Q: What does GGA-PBEsol give for Zr-substituted wurtzite GaN (cation-site fraction 18.8%) with compensating cation vacancies (cation-site fraction 6.25%) (stress-free, one quasi-random Ga36Zr9N48 cell, single domain) (remark: not checked against measurements)?
A: The elastic constant C11 is 253 GPa, the elastic constant C12 is 117 GPa, the elastic constant C13 is 94 GPa, the elastic constant C33 is 273 GPa and the elastic constant C44 is 67 GPa.

Q: What does LDA give for polar orthorhombic (Pca21) Hf0.5Zr0.5O2 with La on 6.25% of the cation sites and compensating vacancies on 1.56% of the O sites ((111) film at +1% biaxial strain, one quasi-random Hf15Zr15La2O63 cell, single domain, axis 1 the long one and 3 along the polarization as counted from fluorite) (remark: not checked against measurements)?
A: The elastic constant C11 is 356 GPa, the elastic constant C22 is 365 GPa, the elastic constant C33 is 361 GPa, the elastic constant C23 is 125 GPa, the elastic constant C13 is 115 GPa and the elastic constant C12 is 141 GPa.

Q: What does HSE give for wurtzite Al0.83Sc0.17N doped with 2.08% Gd on the cation sites (stress-free, one quasi-random Al39Sc8GdN48 cell, single domain) (remark: not checked against measurements)?
A: The elastic constant C11 is 341 GPa, the elastic constant C12 is 143 GPa, the elastic constant C13 is 126 GPa, the elastic constant C33 is 279 GPa and the elastic constant C44 is 105 GPa.

Q: What does r²SCAN give for wurtzite AlN doped with 16.7% In on the cation sites ((0001) film at +1% biaxial strain, one quasi-random Al40In8N48 cell, single domain) (remark: not checked against measurements)?
A: The elastic constant C11 is 347 GPa, the elastic constant C12 is 119 GPa, the elastic constant C13 is 102 GPa, the elastic constant C33 is 335 GPa and the elastic constant C44 is 108 GPa.

Task: estimate the r2SCAN+rVV10 result for Pca2₁ HfO2 with 6.25% Gd on cation sites, compensated by vacancies on 1.56% of O sites ((001) film at 0% biaxial strain, one quasi-random Hf30Gd2O63 cell, single domain, axis 1 the long one and 3 along the polarization as counted from fluorite) (remark: not checked against measurements).
Answer: elastic constant C11 384 GPa, elastic constant C22 393 GPa, elastic constant C33 387 GPa, elastic constant C23 129 GPa, elastic constant C13 117 GPa and elastic constant C12 151 GPa

Task: estimate the r2SCAN+rVV10 result for wurtzite Al0.67Sc0.33N with Be on 4.17% of the cation sites and O on 4.17% of the anion sites (stress-free, one quasi-random Al30Sc16Be2N46O2 cell, single domain) (remark: not checked against measurements).
Answer: elastic constant C11 297 GPa, elastic constant C12 142 GPa, elastic constant C13 127 GPa, elastic constant C33 203 GPa and elastic constant C44 101 GPa

Q: What does r2SCAN+rVV10 give for polar orthorhombic (Pca21) Hf0.5Zr0.5O2 with Ce on 6.25% of the cation sites ((111) film at +1% biaxial strain, one quasi-random Hf15Zr15Ce2O64 cell, single domain, axis 1 the long one and 3 along the polarization as counted from fluorite) (remark: not checked against measurements)?
A: The elastic constant C11 is 347 GPa, the elastic constant C22 is 386 GPa, the elastic constant C33 is 377 GPa, the elastic constant C23 is 126 GPa, the elastic constant C13 is 102 GPa and the elastic constant C12 is 134 GPa.

Q: What does r2SCAN+rVV10 give for polar orthorhombic Hf0.5Zr0.5O2 doped with 6.25% Sc (cation-site basis) with both compensating (1.56%) and uncompensated (1.56%) vacancies on the O sites (stress-free, one quasi-random Hf15Zr15Sc2O62 cell, single domain, axis 1 the long one and 3 along the polarization as counted from fluorite) (remark: not checked against measurements)?
A: The elastic constant C11 is 371 GPa, the elastic constant C22 is 385 GPa, the elastic constant C33 is 378 GPa, the elastic constant C23 is 128 GPa, the elastic constant C13 is 114 GPa and the elastic constant C12 is 148 GPa.

Task: estimate the r²SCAN result for polar orthorhombic (Pca21) Hf0.5Zr0.5O2 with La on 3.12% of the cation sites, Y on 3.12% of the cation sites and compensating vacancies on 1.56% of the O sites (stress-free, one quasi-random Hf15Zr15LaYO63 cell, single domain, axis 1 the long one and 3 along the polarization as counted from fluorite) (remark: not checked against measurements).
Answer: elastic constant C11 353 GPa, elastic constant C22 371 GPa, elastic constant C33 373 GPa, elastic constant C23 121 GPa, elastic constant C13 105 GPa and elastic constant C12 135 GPa

Q: What does HSE give for cation-codoped polar orthorhombic HfO2 containing Gd (12.5% of cation sites) and Ta (12.5% of cation sites) (stress-free, one quasi-random Hf24Gd4Ta4O64 cell, single domain, axis 1 the long one and 3 along the polarization as counted from fluorite) (remark: not checked against measurements)?
A: The elastic constant C11 is 303 GPa, the elastic constant C22 is 390 GPa, the elastic constant C33 is 377 GPa, the elastic constant C23 is 124 GPa, the elastic constant C13 is 85 GPa and the elastic constant C12 is 118 GPa.

Q: What does LDA give for Mg-Hf co-doped wurtzite AlN with 16.7% Mg and 16.7% Hf on the cation sites ((0001) film at +3% biaxial strain, one quasi-random Al32Mg8Hf8N48 cell, single domain) (remark: not checked against measurements)?
A: The elastic constant C11 is 283 GPa, the elastic constant C12 is 129 GPa, the elastic constant C13 is 130 GPa, the elastic constant C33 is 133 GPa and the elastic constant C44 is 118 GPa.

Task: estimate the r²SCAN result for Zn-Hf co-doped wurtzite GaN with 8.33% Zn and 8.33% Hf on the cation sites (stress-free, one quasi-random Ga40Zn4Hf4N48 cell, single domain) (remark: not checked against measurements).
Answer: elastic constant C11 327 GPa, elastic constant C12 134 GPa, elastic constant C13 105 GPa, elastic constant C33 333 GPa and elastic constant C44 86 GPa

Task: estimate the LDA result for B-La co-doped wurtzite AlN with 8.33% B and 8.33% La on the cation sites (stress-free, one quasi-random Al40B4La4N48 cell, single domain) (remark: not checked against measurements).
Answer: elastic constant C11 299 GPa, elastic constant C12 123 GPa, elastic constant C13 122 GPa, elastic constant C33 318 GPa and elastic constant C44 89 GPa

Q: What does r2SCAN+rVV10 give for the wurtzite polymorph of AlN with As substituting for 8.33 of every 100 anions (stress-free, Al48N44As4 cell, single domain) (remark: not checked against measurements)?
A: The elastic constant C11 is 359 GPa, the elastic constant C12 is 131 GPa, the elastic constant C13 is 93 GPa, the elastic constant C33 is 366 GPa and the elastic constant C44 is 107 GPa.

Task: estimate the r2SCAN+rVV10 result for Mg-Mo co-doped wurtzite AlN with 12.5% Mg and 4.17% Mo on the cation sites (stress-free, one quasi-random Al40Mg6Mo2N48 cell, single domain) (remark: not checked against measurements).
Answer: elastic constant C11 355 GPa, elastic constant C12 135 GPa, elastic constant C13 110 GPa, elastic constant C33 293 GPa and elastic constant C44 108 GPa

Q: What does r2SCAN+rVV10 give for wurtzite AlN with O on 6.25% of the anion sites and compensating vacancies on 2.08% of the cation sites ((0001) film at +1% biaxial strain, Al47N45O3 cell, single domain) (remark: not checked against measurements)?
A: The elastic constant C11 is 373 GPa, the elastic constant C12 is 121 GPa, the elastic constant C13 is 105 GPa, the elastic constant C33 is 337 GPa and the elastic constant C44 is 121 GPa.

Task: estimate the LDA result for Mg-Ti co-doped wurtzite AlN with 16.7% Mg and 16.7% Ti on the cation sites ((0001) film at +2% biaxial strain, one quasi-random Al32Mg8Ti8N48 cell, single domain) (remark: not checked against measurements).
Answer: elastic constant C11 304 GPa, elastic constant C12 131 GPa, elastic constant C13 127 GPa, elastic constant C33 167 GPa and elastic constant C44 109 GPa

Q: What does GGA-PBEsol give for polar orthorhombic (Pca2_1) ZrO2, Gd on 6.25% of cation sites, Ga on 6.25% of cation sites, compensating O vacancies on 3.12% of O sites (stress-free, one quasi-random Zr28Gd2Ga2O62 cell, single domain, axis 1 the long one and 3 along the polarization as counted from fluorite) (remark: not checked against measurements)?
A: The elastic constant C11 is 305 GPa, the elastic constant C22 is 316 GPa, the elastic constant C33 is 353 GPa, the elastic constant C23 is 119 GPa, the elastic constant C13 is 104 GPa and the elastic constant C12 is 125 GPa.

Q: What does LDA give for Pca2₁ HfO2 with 3.12% Mg on cation sites, compensated by vacancies on 1.56% of O sites ((001) film at -2% biaxial strain, one quasi-random Hf31MgO63 cell, single domain, axis 1 the long one and 3 along the polarization as counted from fluorite) (remark: not checked against measurements)?
A: The elastic constant C11 is 467 GPa, the elastic constant C22 is 413 GPa, the elastic constant C33 is 437 GPa, the elastic constant C23 is 160 GPa, the elastic constant C13 is 156 GPa and the elastic constant C12 is 213 GPa.

Q: What does GGA-PBEsol give for wurtzite Al0.75Sc0.25N doped with 16.7% Y on the cation sites ((0001) film at +1% biaxial strain, one quasi-random Al28Sc12Y8N48 cell, single domain) (remark: not checked against measurements)?
A: The elastic constant C11 is 248 GPa, the elastic constant C12 is 139 GPa, the elastic constant C13 is 125 GPa, the elastic constant C33 is 158 GPa and the elastic constant C44 is 94 GPa.

Task: estimate the HSE result for polar orthorhombic ZrO2 (space group 29) with a cation-site Ce fraction of 12.5% (stress-free, one quasi-random Zr28Ce4O64 cell, single domain, axis 1 the long one and 3 along the polarization as counted from fluorite) (remark: not checked against measurements).
Answer: elastic constant C11 322 GPa, elastic constant C22 394 GPa, elastic constant C33 391 GPa, elastic constant C23 136 GPa, elastic constant C13 102 GPa and elastic constant C12 130 GPa

Task: estimate the r2SCAN+rVV10 result for Pca2₁ ZrO2 with 3.12% Ba on cation sites, compensated by vacancies on 1.56% of O sites ((111) film at -1% biaxial strain, one quasi-random Zr31BaO63 cell, single domain, axis 1 the long one and 3 along the polarization as counted from fluorite) (remark: not checked against measurements).
Answer: elastic constant C11 381 GPa, elastic constant C22 353 GPa, elastic constant C33 348 GPa, elastic constant C23 116 GPa, elastic constant C13 115 GPa and elastic constant C12 148 GPa

Q: What does r²SCAN give for wurtzite Al0.67Sc0.33N co-doped with Mg on 8.33% of cation sites and O on 8.33% of anion sites (stress-free, one quasi-random Al28Sc16Mg4N44O4 cell, single domain) (remark: not checked against measurements)?
A: The elastic constant C11 is 292 GPa, the elastic constant C12 is 146 GPa, the elastic constant C13 is 129 GPa, the elastic constant C33 is 182 GPa and the elastic constant C44 is 102 GPa.

Q: What does GGA-PBEsol give for wurtzite AlN doped with 25% B on the cation sites, with the dopants aligned in continuous columns along the c axis (stress-free, Al36B12N48 cell, single domain) (remark: not checked against measurements)?
A: The elastic constant C11 is 431 GPa, the elastic constant C12 is 153 GPa, the elastic constant C13 is 127 GPa, the elastic constant C33 is 366 GPa and the elastic constant C44 is 136 GPa.

Task: estimate the GGA-PBEsol result for Mg-Zr co-doped wurtzite GaN with 4.17% Mg and 4.17% Zr on the cation sites (stress-free, one quasi-random Ga44Mg2Zr2N48 cell, single domain) (remark: not checked against measurements).
Answer: elastic constant C11 321 GPa, elastic constant C12 128 GPa, elastic constant C13 99 GPa, elastic constant C33 342 GPa and elastic constant C44 85 GPa

Q: What does r2SCAN+rVV10 give for wurtzite AlN doped with 16.7% Lu on the cation sites ((0001) film at +2% biaxial strain, one quasi-random Al40Lu8N48 cell, single domain) (remark: not checked against measurements)?
A: The elastic constant C11 is 310 GPa, the elastic constant C12 is 122 GPa, the elastic constant C13 is 117 GPa, the elastic constant C33 is 249 GPa and the elastic constant C44 is 114 GPa.

Q: What does GGA-PBEsol give for Ca-Ti co-doped wurtzite GaN with 16.7% Ca and 16.7% Ti on the cation sites ((0001) film at +2% biaxial strain, one quasi-random Ga32Ca8Ti8N48 cell, single domain) (remark: not checked against measurements)?
A: The elastic constant C11 is 230 GPa, the elastic constant C12 is 105 GPa, the elastic constant C13 is 96 GPa, the elastic constant C33 is 199 GPa and the elastic constant C44 is 71 GPa.

Q: What does GGA-PBEsol give for polar orthorhombic (Pca21) Hf0.5Zr0.5O2 with Te on 12.5% of the cation sites (stress-free, one quasi-random Hf14Zr14Te4O64 cell, single domain, axis 1 the long one and 3 along the polarization as counted from fluorite) (remark: not checked against measurements)?
A: The elastic constant C11 is 344 GPa, the elastic constant C22 is 343 GPa, the elastic constant C33 is 343 GPa, the elastic constant C23 is 122 GPa, the elastic constant C13 is 113 GPa and the elastic constant C12 is 147 GPa.

Q: What does GGA-PBEsol give for polar orthorhombic (Pca21) ZrO2 with Ba on 6.25% of the cation sites and compensating vacancies on 3.12% of the O sites (stress-free, one quasi-random Zr30Ba2O62 cell, single domain, axis 1 the long one and 3 along the polarization as counted from fluorite) (remark: not checked against measurements)?
A: The elastic constant C11 is 322 GPa, the elastic constant C22 is 301 GPa, the elastic constant C33 is 313 GPa, the elastic constant C23 is 100 GPa, the elastic constant C13 is 98 GPa and the elastic constant C12 is 120 GPa.

Q: What does HSE give for In-Y co-doped wurtzite AlN with 16.7% In and 16.7% Y on the cation sites (stress-free, one quasi-random Al32In8Y8N48 cell, single domain) (remark: not checked against measurements)?
A: The elastic constant C11 is 289 GPa, the elastic constant C12 is 131 GPa, the elastic constant C13 is 114 GPa, the elastic constant C33 is 275 GPa and the elastic constant C44 is 84 GPa.

Q: What does r²SCAN give for wurtzite GaN doped with 33.3% Lu on the cation sites ((0001) film at -2% biaxial strain, one quasi-random Ga32Lu16N48 cell, single domain) (remark: not checked against measurements)?
A: The elastic constant C11 is 273 GPa, the elastic constant C12 is 143 GPa, the elastic constant C13 is 124 GPa, the elastic constant C33 is 262 GPa and the elastic constant C44 is 59 GPa.

Task: estimate the GGA-PBEsol result for polar orthorhombic (Pca21) Hf0.5Zr0.5O2 ((011) film at +1% biaxial strain, one quasi-random Hf16Zr16O64 cell, single domain, axis 1 the long one and 3 along the polarization as counted from fluorite) (remark: not checked against measurements).
Answer: elastic constant C11 341 GPa, elastic constant C22 372 GPa, elastic constant C33 367 GPa, elastic constant C23 120 GPa, elastic constant C13 99 GPa and elastic constant C12 130 GPa